DFT results

| formula | space group | case | theory | remark | calculated smallest direct gap [eV] |
|---|---|---|---|---|---|
| Ca6Cu2AuBi3 intermetallic | #71 | - | r²SCAN+SOC | doubtful: the gap is so narrow that the bands may be crossed or inverted | 0.092 |
| InBa2PO6 | #225 | under biaxial strain of +2.25% in the (001) plane | DD-r²SCANH | - | 2.889 |